Calculations on N substituting for B in AlB2-type ScB2 (P6/mmm) (1 in 16) with r2SCAN+D3(BJ)-ATM yield a ΔE_sub of 0.63 eV.

With PBEsol, we obtain for neutral F_i in silver fluoride (P6_3/mmc) (F-rich case, periodic cell with 36 atoms) an E_f of -0.53 eV.

With r²SCAN, we obtain for the (001) surface of Ca2Ir2Al3 (C2/m) (12.8 Å film) a calculated energy band gap of 0.00 eV.

Calculations on a two-dimensional (2D) nanosheet of Ca1 I1 Te1 Tl1 (R3m) (number of layers: 3) with r2SCAN+rVV10 yield an average distance from each atom to its closest neighbor of 3.163 Å, a z_max − z_min of the atomic positions of 22.63 Å and an average layer-to-layer distance of 8.581 Å.

Calculations on the (101) surface of Ti5AlSb2 (I4/mcm) (11.5 Å film) with vdW-DF-cx (remark: doubtful: it includes the strain energy of another functional's geometry) yield an E_surf of 1.94 J/m2.

With HSE06+D3, we obtain for a sheet of gamma′-GaSe (R-3m) (2 layers) a calculated lowest direct bandgap of 2.400 eV. In the lab, bulk GaSe (phase not stated) shows a smallest direct gap of 2.02 eV (single crystal, 298 K).

With LAK, we obtain for Au3 Pt4 (R-3m) (remark: doubtful: it includes the strain energy of another functional's geometry) a heat of formation of 0.08 eV per atom.

With rev-vdW-DF2, we obtain for Sb_Sn in Ni3 Sn1 (P6_3/mmc) (1-in-6 replacement) (remark: doubtful: it includes the strain energy of another functional's geometry) a ΔE_sub of 0.19 eV.

Calculations on K2AuI2Br3 (P1) with r2SCAN+rVV10 (remark: doubtful: it includes the strain energy of another functional's geometry) yield a ΔE_mix vs. C2/m K2AuI5 and C2/m K2AuBr5 of 1.241 meV/atom.

Calculations on Mn3 Pt1 Rh2 (P-3m1) with r²SCAN yield an electronic density of states near the Fermi level (within about 0.4 eV) of 0.578 states/eV per atom, an electron spin polarization in an energy window around EF of 60.54 %, a Voigt–Reuss–Hill shear modulus of 83.99 GPa, an aggregate Young's modulus Y (VRH) of 218.5 GPa, a c11 of 302.4 GPa and a c12 of 127.1 GPa.

Calculations on ordered NbSe0.75S1.25 (Cm) with LDA yield an electronic density of states near the Fermi level (within about 0.4 eV) of 0.544 states/eV per atom.

With r2SCAN+rVV10, we obtain for neutral V_Ti (15-fold site) in Al3 Ti4 (Cmmm) (supercell of 28 atoms) an electronic density of states near the Fermi level (within about 0.4 eV) of 0.729 states/eV per atom.

Calculations on a neutral Ga interstitial in BaAuZn2Ga (I4mm) (25-atom cell, from the pure elements) with HSE06 (remark: doubtful: it includes the strain energy of another functional's geometry) yield an E_f of 1.00 eV.

Calculations on Au1 Mo1 Zr2 (P4/mmm) with PET-OMAD-S (machine-learned potential) yield a lowest ω_opt(Γ) (< 0 if imaginary) of 104.4 1/cm.

Calculations on Cd substituting for Pd (next to 7 Au, 3 Cu and 2 Pd) in Pd2Au2Cu (C2/m) (8.33% Cd) with HSE03 yield an electronic density of states near the Fermi level (within about 0.4 eV) of 0.286 states/eV per atom.

Calculations on neutral V_Sc in Rh6 Sc1 Zr1 (P4/mmm) (supercell of 32 atoms) with r²SCAN yield a mean outward relaxation of the nearest neighbours around the defect of -0.089 Å and a largest displacement of a host atom of 0.103 Å.

With r²SCAN, we obtain for Ti_Mo in molybdenum mononitride (P3m1) (1-in-18 replacement) an electronic density of states near the Fermi level (within about 0.4 eV) of 0.516 states/eV per atom.

With HSE06, we obtain for S_N (next to 1 As) in As1 Mg2 N3 (Cmc2_1) (1-in-24 replacement) a cell length a of 10.04 Å, a cell length b of 5.789 Å, a unit-cell parameter c of 5.070 Å and a change in cell volume per atom of 3.116 %.

With HSE12, we obtain for the (100) face of ordered CdS0.8Te0.2 (I-4m2) (4.2 Å thick film) a calculated lowest direct bandgap of 2.623 eV. Experimentally, CdS0.8Te0.2 (alloy, wurtzite, P63mc) has an optical gap of 2.0 eV (film, direct allowed transition, optical transmission).

With HSE06+D3(BJ), we obtain for Cl2 Lu2 Pb1 (R-3m) (remark: doubtful: it includes the strain energy of another functional's geometry) a heat of formation of -1.49 eV per atom.

Calculations on Bi2 Ga1 Sb1 Te6 (Pm) with r2SCAN+rVV10+SOC (remark: doubtful: it includes the strain energy of another functional's geometry) yield a heat of formation of -0.16 eV per atom.

With PBEsol, we obtain for Hf2GaN (R-3m) an electronic density of states near the Fermi level (within about 0.2 eV) of 0.347 states/eV per atom, an average band velocity magnitude at EF of 5.211 10⁵ m/s, a Voigt–Reuss–Hill shear modulus of 92.32 GPa, an aggregate Young's modulus Y (VRH) of 233.9 GPa, a c11 of 309.9 GPa and a c12 of 78.03 GPa.

With MACE-MPA-0 (machine-learned potential), we obtain for Pd_Nb in WC-type niobium nitride (P-6m2) (1-in-18 replacement) a ΔE_sub of 3.61 eV.

Calculations on Cd_Ga (site 2 of 3) in ordered In0.5Ga0.5N (Pm) (1-in-6 replacement) with r²SCAN yield a cell length a of 5.829 Å, a cell length b of 3.393 Å, a unit-cell parameter c of 8.382 Å, a ⟨d⟩ from the doped site to its 4 NNs of 2.201 Å and a change in cell volume per atom of 2.896 %.